DFT results

At the GGA-PBEsol level, RhCuAl2 in No. 10 shows an average nearest-neighbor distance at the 12-coordinate Rh site of 2.680 Å.
According to GGA-PBE, RhCo2 in C2/m has an average nearest-neighbor distance at the 12-coordinate Rh site of 2.601 Å.